CdI2-type NiO2, O-site N, in equilibrium with the phases into which the crystal would decompose
functional: r²SCAN+rVV10 with HSE06 band edges
defect formation energy at the valence band maximum (q = +1): 3.86 eV
defect formation energy at the valence band maximum (q = 0): 4.53 eV
defect formation energy at the valence band maximum (q = -1): 6.19 eV

monoclinic BaSi2O5, Si-site As, site 8f at 0.07 0.11 0.77, in the growth that favours it most
functional: r²SCAN with HSE06 band edges
remark: further charges may be stable
defect formation energy at the valence band maximum (q = +1): -1.70 eV
defect formation energy at the valence band maximum (q = 0): 2.09 eV
defect formation energy at the valence band maximum (q = -1): 5.46 eV
defect formation energy at the valence band maximum (q = -2): 11.73 eV
defect formation energy at the valence band maximum (q = -3): 17.87 eV

orthorhombic CaP4O11 in No. 64, O-site Cl, site 8f at 0 0.13 0.4, in the growth that favours it most
functional: r²SCAN with HSE06 band edges
defect formation energy at the valence band maximum (q = +1): -2.25 eV
defect formation energy at the valence band maximum (q = 0): 1.99 eV
defect formation energy at the valence band maximum (q = -1): 5.93 eV

monoclinic Ca4Al2Si2O11 in No. 5, Si-site P, in the growth that favours it most
functional: r²SCAN with HSE06 band edges
defect formation energy at the valence band maximum (q = +1): -2.79 eV
defect formation energy at the valence band maximum (q = -1): 6.88 eV
defect formation energy at the valence band maximum (q = -2): 12.37 eV
defect formation energy at the valence band maximum (q = -3): 17.30 eV